Calculated properties

## Ba3Pd2Zn4 (C2/m), Li substituting for Zn (next to 1 Pd and 2 Zn), 1 in 12
HSE06 hybrid DFT results
substitution energy: 0.27 eV

## LiC2HO2 (010) (P-1, triclinic), 14.1 Å thick
N12 results
ionization energy: 6.21 eV